DFT results

monoclinic Ga3AlAs2Sb2 (Cm) / SevenNet-0 (machine-learned potential) / elastic Debye temperature 224.3 K
AlGa3P3N (R3m) / DFT-PBEsol / shear modulus (Hill average) 54.95 GPa / Young's modulus (Hill average) 139.3 GPa / elastic constant C11 177.4 GPa / elastic constant C12 60.64 GPa / elastic constant C13 54.35 GPa / elastic constant C33 208.2 GPa
Mg3As2 (P-3m1), on the lattice of Mg3Sb2 / DFT-PBEsol / mean distance to the nearest neighbour 2.838 Å / mean distance from the As site to its 7 nearest neighbours 2.944 Å
tetragonal SmMn2Si2 (I4/mmm) / DFT (LDA) / density of states within about 0.2 eV of the Fermi level 2.486 states/eV per atom / spin polarisation near the Fermi level 73.49 % / largest spin moment on one atom 5.383 μB
Al3TeSeS, freestanding sheet / HSE06@PBE / ionization energy 6.11 eV
CdZn5S3Te3 (P3m1) / Stillinger-Weber (force field) / volume 24.7 Å³/atom
alpha-GeTe, +1.5% strain along [11-20], no Poisson relaxation / PET-MAD-S 1.6 (machine-learned potential) / lowest optical phonon at the zone centre (negative if imaginary) 105.8 cm⁻¹
trigonal GaAlN2 (P3m1) / DFT-PBEsol / volume 10.9 Å³/atom
Hf2NbCr2C5 (R3m), no spin / DFT-PBE / volume 10.6 Å³/atom
Ta3Ge4Si2 (C2), +0.75% shear strain between [010] and [001] / DFT (r2SCAN) / density of states within about 0.2 eV of the Fermi level 0.360 states/eV per atom / energy relative to the unstrained cell 0.341 meV/atom / shear stress 0.949 GPa
tetragonal ScLuIn2O6 (I-42m) / DFT (r2SCAN) / energy of formation -2.36 eV/atom
NbH (I4/mmm), +0.75% biaxial strain in the (001) plane / DFT (r2SCAN) (remark: without LO-TO splitting) / top optical phonon 1751 cm-1